Crystal; Symmetry; System; Functional; Formation energy [eV]
trigonal BaSr2MgSi2O8; P-3m1; neutral vacancy on the oxygen sublattice, under O-rich growth conditions, lattice site 2d (1/3, 2/3, 1.0); r2SCAN; 5.94